r2SCAN with HSE06 band edges gives niobium at the titanium position in CaHfO₇Ti₂ [P1̄] (site 2i at 0.13 0.88 0.25, in the growth that favours it most) an energy of formation for net charge +1 with the electron chemical potential at the VBM of -3.44 eV, an energy of formation for net charge 0 with the electron chemical potential at the VBM of 0.48 eV and an energy of formation for net charge -1 with the electron chemical potential at the VBM of 4.67 eV.
r2SCAN with HSE06 band edges predicts that niobium at the zirconium position in ordered PbZr₀.₂Ti₀.₈O₃ [Cmm2] (in the growth that favours it most) (remark: further charges may be stable) has an energy of formation for net charge +1 with the electron chemical potential at the VBM of -1.99 eV.
r2SCAN+rVV10 with HSE06 band edges gives fluorine at the tellurium position in alpha-As₂Te₃ [C2/m] (site 4i at 0.28 0 0.34, in the growth that favours it most) an energy of formation for net charge +1 with the electron chemical potential at the VBM of 0.44 eV.
r2SCAN with HSE06 band edges predicts that Sb on Ge's site in Ba2GeO4 [P21/c] (in the growth that favours it most) has an energy of formation for net charge +1 with the electron chemical potential at the VBM of -2.11 eV, an energy of formation for net charge 0 with the electron chemical potential at the VBM of 1.46 eV, an energy of formation for net charge -1 with the electron chemical potential at the VBM of 4.79 eV, an energy of formation for net charge -2 with the electron chemical potential at the VBM of 9.97 eV and an energy of formation for net charge -3 with the electron chemical potential at the VBM of 15.36 eV.
r2SCAN with HSE06 band edges gives lanthanum at the barium position in ordered Ba₁.₅Sr₀.₅ZnWO₆ [R3m] (site 3a at 0 0 0.5, in the growth that favours it most) (remark: further charges may be stable) an energy of formation for net charge +1 with the electron chemical potential at the VBM of -3.03 eV and an energy of formation for net charge 0 with the electron chemical potential at the VBM of 0.82 eV.
r2SCAN with HSE06 band edges gives Si on N's site in Sr2(CN2)Cl2 [C2/m] (in the growth that favours it most) (remark: further charges may be stable) an energy of formation for net charge +3 with the electron chemical potential at the VBM of -0.95 eV and an energy of formation for net charge +2 with the electron chemical potential at the VBM of 0.99 eV.
r2SCAN with HSE06 band edges predicts that tungsten at the antimony position in InO₄Sb [P2₁/c] (in the growth that favours it most) (remark: further charges may be stable) has an energy of formation for net charge +1 with the electron chemical potential at the VBM of -2.50 eV and an energy of formation for net charge 0 with the electron chemical potential at the VBM of 0.22 eV.
r2SCAN with HSE06 band edges predicts that cerium at the magnesium position in Ga₂GeMgN₄ [I4̄2m] (in the growth that favours it most) (remark: further charges may be stable) has an energy of formation for net charge +1 with the electron chemical potential at the VBM of 0.29 eV.
r2SCAN with HSE06 band edges predicts that a native scandium interstitial in B-type O₃Sc₂ [C2/m] (in the growth that favours it most) has an energy of formation for net charge +1 with the electron chemical potential at the VBM of -1.17 eV.
r2SCAN with HSE06 band edges predicts that vanadium at the silicon position in O₇P₂Si [P6₃/m] (in the growth that favours it most) has an energy of formation for net charge +1 with the electron chemical potential at the VBM of -1.79 eV and an energy of formation for net charge 0 with the electron chemical potential at the VBM of 0.41 eV.
r2SCAN with HSE06 band edges gives silicon at the aluminum position in AlCaO₅Ta [C2/c] (in the growth that favours it most) (remark: further charges may be stable) an energy of formation for net charge 0 with the electron chemical potential at the VBM of 0.68 eV.
r2SCAN with HSE06 band edges gives a potassium-on-sodium antisite in KLaNaNbO₅ [P4/nmm] (in the growth that favours it most) (remark: further charges may be stable) an energy of formation for net charge 0 with the electron chemical potential at the VBM of 0.46 eV.
r2SCAN with HSE06 band edges gives a native oxygen interstitial in Ba₃O₆Y₂ [I4/mmm] (in the growth that favours it most) (remark: further charges may be stable) an energy of formation for net charge 0 with the electron chemical potential at the VBM of 0.56 eV.
r2SCAN with HSE06 band edges predicts that lanthanum at the barium position in BaO₃Zr [I4/mcm] (in the growth that favours it most) (remark: further charges may be stable) has an energy of formation for net charge +1 with the electron chemical potential at the VBM of -3.77 eV.
r2SCAN with HSE06 band edges gives Cu on Mg's site in MgS [F-43m] (in the growth that favours it most) an energy of formation for net charge +3 with the electron chemical potential at the VBM of 0.88 eV and an energy of formation for net charge +2 with the electron chemical potential at the VBM of 0.38 eV.
r2SCAN with HSE06 band edges gives Ni on Mg's site in akimotoite (MgSiO3) [R-3] (in the growth that favours it most) an energy of formation for net charge 0 with the electron chemical potential at the VBM of 0.01 eV.